Calculated properties

With r2SCAN+rVV10, we obtain for one He atom in amorphous As2Se3 network (remark: not checked against measurements; a learned potential made the glass; in some cells a lower path may be missing, or the top is approximate, as no saddle converged) a median permeation activation energy E_P (5 cells, maximum along the most favorable pathway through the glass, measured from the free gas) of 0.48 eV, a permeation barrier including zero-point energy, from the gas phase to the top of the easiest path through the glass (median over 5 cells) of 0.53 eV, a median percolation barrier for diffusion through 5 glass cells, each measured from its deepest site of 0.44 eV and a ZPE-corrected diffusion barrier (highest point on the lowest-barrier path through the glass, relative to the most stable site, median of 5 cells) of 0.46 eV.

With rev-vdW-DF2 on r2SCAN+rVV10 geometries, we obtain for one H2 molecule in amorphous GeO2 network (at one cell's bottleneck, in a ring of 7 Ge and 7 O atoms, centred 2.31 Å from the nearest atom of the undisturbed glass, closest contact H to O 2.49 Å) (remark: not checked against measurements; a learned potential made the glass; one of the path's saddles is unconfirmed, so the barrier may be too low) an E_TS − E_gas for permeation (TS: highest point of the easiest path through the glass, gas: free-gas reference state) of 0.19 eV and an E_TS − E_min for diffusion (TS: highest point of the easiest path through the glass, min: lowest-energy site) of 0.30 eV.

Calculations on one H2 molecule in amorphous SnO2 network (at one cell's bottleneck, in a ring of 5 Sn and 5 O atoms, centred 1.66 Å from the nearest atom of the undisturbed glass, closest contact H to O 1.70 Å) with PBE0-D3(BJ) on r2SCAN+rVV10 geometries (remark: not checked against measurements; a learned potential made the glass; for the intact gas, which may also react with the glass) yield an E_TS − E_gas for permeation (TS: highest point of the easiest path through the glass, gas: free-gas reference state) of 1.29 eV and an E_TS − E_min for diffusion (TS: highest point of the easiest path through the glass, min: lowest-energy site) of 1.20 eV.

Calculations on one Kr atom in amorphous TiSi2O6 network (at one cell's bottleneck, in a ring of 2 Ti, 4 Si and 6 O atoms, centred 2.2 Å from the nearest atom of the undisturbed glass, closest contact Kr to O 2.73 Å) with r2SCAN on r2SCAN+rVV10 geometries (remark: not checked against measurements; a learned potential made the glass; bonds of the glass change) yield an E_TS − E_gas for permeation (TS: highest point of the easiest path through the glass, gas: free-gas reference state) of 2.01 eV and an E_TS − E_min for diffusion (TS: highest point of the easiest path through the glass, min: lowest-energy site) of 2.03 eV.

Calculations on one Kr atom in amorphous GeSe2 (at one cell's bottleneck, in a ring of 10 Ge and 10 Se atoms, centred 2.55 Å from the nearest atom of the undisturbed glass, closest contact Kr to Se 3.10 Å) with r2SCAN+rVV10 (remark: not checked against measurements; a learned potential made the glass) yield an E_TS − E_gas for permeation (TS: highest point of the easiest path through the glass, gas: free-gas reference state) of 0.67 eV, an E_TS − E_min for diffusion (TS: highest point of the easiest path through the glass, min: lowest-energy site) of 0.85 eV and a ΔE_ZPE for the barrier to permeation of 0.01 eV.

Calculations on one Kr atom in amorphous Nb2O5 network (at one cell's bottleneck, in a ring of 6 Nb and 6 O atoms, centred 1.84 Å from the nearest atom of the undisturbed glass, closest contact Kr to O 2.70 Å) with rev-vdW-DF2 on r2SCAN+rVV10 geometries (remark: not checked against measurements; a learned potential made the glass) yield an E_TS − E_gas for permeation (TS: highest point of the easiest path through the glass, gas: free-gas reference state) of 2.53 eV and an E_TS − E_min for diffusion (TS: highest point of the easiest path through the glass, min: lowest-energy site) of 2.13 eV.

Calculations on one HCl molecule in normal-density SiO2 continuous random network generated by bond switching (at one cell's bottleneck, centred 2.49 Å from the nearest atom of the undisturbed glass, closest contact H to O 2.55 Å) with r2SCAN on r2SCAN+rVV10 geometries (remark: not checked against measurements; the glass is a bond-switching model; the gas only turns or shifts at the saddle; the top is approximate, as no saddle converged) yield an E_TS − E_gas for permeation (TS: highest point of the easiest path through the glass, gas: free-gas reference state) of 0.67 eV and an E_TS − E_min for diffusion (TS: highest point of the easiest path through the glass, min: lowest-energy site) of 0.87 eV.

With r2SCAN+rVV10, we obtain for one Xe atom in hydrogenated a-Si containing 10 atomic percent hydrogen (represented by H12Si108) (at one cell's bottleneck, in a ring of 12 Si atoms, centred 2.44 Å from the nearest atom of the undisturbed glass, closest contact Xe to Si 2.78 Å) (remark: not checked against measurements; a learned potential made the glass; one of the path's saddles is unconfirmed, so the barrier may be too low; a lower path may be missing) an E_TS − E_gas for permeation (TS: highest point of the easiest path through the glass, gas: free-gas reference state) of 6.40 eV, an E_TS − E_min for diffusion (TS: highest point of the easiest path through the glass, min: lowest-energy site) of 6.59 eV and a ΔE_ZPE for the barrier to permeation of 0.02 eV.

With rev-vdW-DF2 on r2SCAN+rVV10 geometries, we obtain for one He atom in amorphous Sc2O3 network (at one cell's bottleneck, in a ring of 5 Sc and 5 O atoms, centred 1.62 Å from the nearest atom of the undisturbed glass, closest contact He to O 2.03 Å) (remark: not checked against measurements; a learned potential made the glass; bonds of the glass change) an E_TS − E_gas for permeation (TS: highest point of the easiest path through the glass, gas: free-gas reference state) of 1.75 eV and an E_TS − E_min for diffusion (TS: highest point of the easiest path through the glass, min: lowest-energy site) of 1.15 eV.

Calculations on one H2 molecule in amorphous Y2Si2O7 (at one cell's bottleneck, in a ring of 3 Y, 2 Si and 5 O atoms, centred 1.8 Å from the nearest atom of the undisturbed glass, closest contact H to O 1.93 Å) with rev-vdW-DF2 on r2SCAN+rVV10 geometries (remark: not checked against measurements; a learned potential made the glass; bonds of the glass change) yield an E_TS − E_gas for permeation (TS: highest point of the easiest path through the glass, gas: free-gas reference state) of 1.52 eV and an E_TS − E_min for diffusion (TS: highest point of the easiest path through the glass, min: lowest-energy site) of 1.57 eV.

With r2SCAN+rVV10, we obtain for one Ar atom in glassy SiO_x at x = 1.5 (Si44O66 structural model) (at one cell's bottleneck, in a ring of 7 Si and 5 O atoms, centred 1.96 Å from the nearest atom of the undisturbed glass, closest contact Ar to O 2.54 Å) (remark: not checked against measurements; the glass is a bond-switching model) an E_TS − E_gas for permeation (TS: highest point of the easiest path through the glass, gas: free-gas reference state) of 1.62 eV, an E_TS − E_min for diffusion (TS: highest point of the easiest path through the glass, min: lowest-energy site) of 1.88 eV and a ΔE_ZPE for the barrier to permeation of 0.03 eV.

With r2SCAN+rVV10, we obtain for one He atom in amorphous In2O3 (remark: not checked against measurements; a learned potential made the glass; in some cells a lower path may be missing) a median permeation activation energy E_P (5 cells, maximum along the most favorable pathway through the glass, measured from the free gas) of 1.80 eV, a permeation barrier including zero-point energy, from the gas phase to the top of the easiest path through the glass (median over 5 cells) of 1.89 eV, a median percolation barrier for diffusion through 5 glass cells, each measured from its deepest site of 1.42 eV and a ZPE-corrected diffusion barrier (highest point on the lowest-barrier path through the glass, relative to the most stable site, median of 5 cells) of 1.45 eV.

With PBE0-D3(BJ) on r2SCAN+rVV10 geometries, we obtain for one triplet O2 molecule in borosilicate glass with an atomic ratio B:Si = 4:15 (modeled as Si30B8O72) (at one cell's bottleneck, in a ring of 7 Si, 3 B and 10 O atoms, centred 2.49 Å from the nearest atom of the undisturbed glass, closest contact O to O 2.65 Å) (remark: not checked against measurements; the glass is a bond-switching model; the search can miss sites where the gas takes an electron or reacts) an E_TS − E_gas for permeation (TS: highest point of the easiest path through the glass, gas: free-gas reference state) of 0.28 eV and an E_TS − E_min for diffusion (TS: highest point of the easiest path through the glass, min: lowest-energy site) of 0.53 eV.

With r2SCAN+rVV10, we obtain for one H2 molecule in amorphous Zr2Al2O7 (at one cell's bottleneck, in a ring of 3 Al, 1 Zr and 4 O atoms, centred 1.64 Å from the nearest atom of the undisturbed glass, closest contact H to O 1.76 Å) (remark: not checked against measurements; a learned potential made the glass; for the intact gas, which may also react with the glass; a lower path may be missing) an E_TS − E_gas for permeation (TS: highest point of the easiest path through the glass, gas: free-gas reference state) of 2.24 eV, an E_TS − E_min for diffusion (TS: highest point of the easiest path through the glass, min: lowest-energy site) of 2.13 eV and a ΔE_ZPE for the barrier to permeation of 0.22 eV.

Calculations on one N2 molecule in glassy SiO_x at x = 1.75 (Si40O70 structural model) (at one cell's bottleneck, in a ring of 7 Si and 6 O atoms, centred 2.38 Å from the nearest atom of the undisturbed glass, closest contact N to O 2.63 Å) with r2SCAN on r2SCAN+rVV10 geometries (remark: not checked against measurements; the glass is a bond-switching model) yield an E_TS − E_gas for permeation (TS: highest point of the easiest path through the glass, gas: free-gas reference state) of 0.71 eV and an E_TS − E_min for diffusion (TS: highest point of the easiest path through the glass, min: lowest-energy site) of 0.79 eV.

With r2SCAN on r2SCAN+rVV10 geometries, we obtain for one Kr atom in amorphous ZrSiO4 network (at one cell's bottleneck, centred 1.65 Å from the nearest atom of the undisturbed glass, closest contact Kr to O 2.58 Å) (remark: not checked against measurements; a learned potential made the glass; bonds of the glass change; what the saddle joins is unconfirmed) an E_TS − E_gas for permeation (TS: highest point of the easiest path through the glass, gas: free-gas reference state) of 4.04 eV and an E_TS − E_min for diffusion (TS: highest point of the easiest path through the glass, min: lowest-energy site) of 3.73 eV.

Calculations on one triplet O2 molecule in amorphous Hf2Si2O5N2 network (at one cell's bottleneck, centred 1.77 Å from the nearest atom of the undisturbed glass, closest contact O to O 2.32 Å) with r2SCAN+rVV10 (remark: not checked against measurements; a learned potential made the glass; bonds of the glass change; the search can miss sites where the gas takes an electron or reacts; for the intact gas, which may also react with the glass; what the saddle joins is unconfirmed; the top is approximate, as no saddle converged) yield an E_TS − E_gas for permeation (TS: highest point of the easiest path through the glass, gas: free-gas reference state) of 2.63 eV, an E_TS − E_min for diffusion (TS: highest point of the easiest path through the glass, min: lowest-energy site) of 2.71 eV and a ΔE_ZPE for the barrier to permeation of 0.06 eV.

Calculations on one Kr atom in amorphous Al2SiO5 network (at one cell's bottleneck, in a ring of 3 Al, 3 Si and 6 O atoms, centred 2.19 Å from the nearest atom of the undisturbed glass, closest contact Kr to O 2.56 Å) with PBE0-D3(BJ) on r2SCAN+rVV10 geometries (remark: not checked against measurements; a learned potential made the glass; bonds of the glass change) yield an E_TS − E_gas for permeation (TS: highest point of the easiest path through the glass, gas: free-gas reference state) of 3.43 eV.

With r2SCAN+rVV10, we obtain for one Ar atom in amorphous LaAlO3 (at one cell's bottleneck, in a ring of 1 Al, 4 La and 5 O atoms, centred 1.65 Å from the nearest atom of the undisturbed glass, closest contact Ar to O 2.60 Å) (remark: not checked against measurements; a learned potential made the glass; bonds of the glass change) an E_TS − E_gas for permeation (TS: highest point of the easiest path through the glass, gas: free-gas reference state) of 2.62 eV, an E_TS − E_min for diffusion (TS: highest point of the easiest path through the glass, min: lowest-energy site) of 1.82 eV and a ΔE_ZPE for the barrier to permeation of 0.03 eV.

With rev-vdW-DF2 on r2SCAN+rVV10 geometries, we obtain for one triplet O2 molecule in amorphous ZrO2 network (remark: not checked against measurements; a learned potential made the glass; the search can miss sites where the gas takes an electron or reacts; for the intact gas, which may also react with the glass; in some cells the gas reacts beyond the saddle, or a lower path may be missing, or the gas is partly an ion, which semilocal DFT favours, or some of the gas's spin passes to the glass, or a structure isn't fully relaxed, or the top is approximate, as no saddle converged, or one of the path's saddles is unconfirmed, so the barrier may be too low) a median permeation activation energy E_P (5 cells, maximum along the most favorable pathway through the glass, measured from the free gas) of 3.84 eV and a median percolation barrier for diffusion through 5 glass cells, each measured from its deepest site of 2.96 eV.